RPBE//rev-vdW-DF2 run on RhCl(CO)2* dissociation to Rh(CO)2* + Cl* on Si/Rh(211) with 3.7 Si atoms/nm², lateral cell area: 1.07 nm² (remark: a bond is so stretched that an adsorbate may be little more than its pieces; a ligand is bound by another atom than usual; an adsorbed state may be short-lived; it may split as it lands; no saddle, as the path falls straight to the products) finished: activation energy along the proposed path, from the adsorbed reactant = 0.06 eV